DFT results

InGaZnO₄ in the amorphous state, O atom (bonded to 3 In and 1 Ga at 1.88 to 2.54 Å), defect-free, quenched sample 2 / r2SCAN (remark: such values missed their lab check; a learned potential made the glass) / ¹⁷O quadrupolar coupling constant C_Q: 3.67 MHz / electric field gradient asymmetry parameter: 0.67